DFT results

The magnesium–nitrogen complex (Mg_Zr–N_O) in monoclinic zirconium(IV) oxide (charge +2, spin 1/2, on the O site with 3 Zr at a mean 2.09 Å, about C1 symmetry, nucleus: Zr with 7 O at 2.04 to 2.47 Å, 3.54 Å from the atom with the most spin) was studied in PBEsol on HSE06 geometries, where its quadrupole coupling eQVzz/h of ⁹¹Zr equals -47.5 MHz and its net spin on the atom (in its Voronoi cell) equals 0.005 electrons.
Within r2SCAN on HSE06 geometries, the lanthanum–silicon complex (La_Hf–Si_Hf) in hafnium zirconate (HfZrO4) (space group Pc) (polar orthorhombic phase, Hf and Zr in alternate (001) planes, charge 0, spin 1/2, about C1 symmetry, nucleus: Zr with 7 O at 2.05 to 2.26 Å, 2.26 Å from the atom with the most spin) (remark: a lower, rearranged state exists) is found to have a quadrupole coupling eQVzz/h of ⁹¹Zr of -41.4 MHz and a net spin on the atom (in its Voronoi cell) of -0.010 electrons.
Within PBEsol on HSE06 geometries, the gallium–zirconium complex (Ga_Al–Zr_Al) in alpha-aluminum(III) oxide (charge 0, spin 1/2, about C1 symmetry, nucleus: Zr with 6 O at 2.00 to 2.19 Å, part of the defect and with the most spin) (remark: not checked against measurements; this charge is never the stable one) is found to have a quadrupole coupling eQVzz/h of ⁹¹Zr of -47.5 MHz.
Within DFT-HSE06, the fluorine–vacancy complex (F_O–Vac_Zr) in zirconium(IV) silicate (ZrSiO4) (space group I4_1/amd) (charge 0, spin 1/2, about C1 symmetry, nucleus: Zr with 8 O at 1.98 to 2.41 Å, 2.41 Å from the atom with the most spin) (remark: this charge is never the stable one) is found to have a quadrupole coupling eQVzz/h of ⁹¹Zr of -47.7 MHz, a field-gradient asymmetry η of 0.53, a net spin on the atom (in its Voronoi cell) of -0.008 electrons, a net s spin on the atom (in its PAW sphere) of -0.001 electrons and a net d spin on the atom (in its PAW sphere) of -0.005 electrons.